- CsHf3SnBi4 (space group P6/mmm, hexagonal), spin-orbit: if heavy: the Boltzmann equation for a metal (on r2SCAN's electron-phonon coupling, with PBEsol's spin-orbit correction) r2SCAN electron-phonon resistivity at 300 K, SOC-corrected where applicable 67.30 μΩ cm, electrical resistivity due to phonon scattering at 300 K along the least resistive direction 45.43 μΩ cm, electrical resistivity anisotropy ratio (max/min) 39.52, electron MFP at 300 K (r²SCAN, incl. SOC correction if any) 4.3 nm, τ_Drude (300 K, r2SCAN, SOC-corrected where applicable) 8.7 fs, ρ(300 K) for 8 nm × 8 nm wire (r2SCAN, SOC-corrected where applicable) 58.7 μΩ cm
- Ni5Ag7Zn2Al2Ge2 (space group P4/mmm, tetragonal), spin-orbit: if heavy: phonons alone in r2SCAN, at 300 K r2SCAN electron-phonon resistivity at 300 K, SOC-corrected where applicable 11.70 μΩ cm, electron MFP at 300 K (r²SCAN, incl. SOC correction if any) 15.1 nm
- CaNbPd6 (space group Fm-3m), spin-orbit: if heavy: phonons alone in r2SCAN, at 300 K r2SCAN electron-phonon resistivity at 300 K, SOC-corrected where applicable 6.61 μΩ cm, electron MFP at 300 K (r²SCAN, incl. SOC correction if any) 41.0 nm
- Ti4AlSiN2 (space group Pmmn, orthorhombic), spin-orbit: if heavy: phonons alone in r2SCAN, at 300 K r2SCAN electron-phonon resistivity at 300 K, SOC-corrected where applicable 17.33 μΩ cm, electron MFP at 300 K (r²SCAN, incl. SOC correction if any) 8.8 nm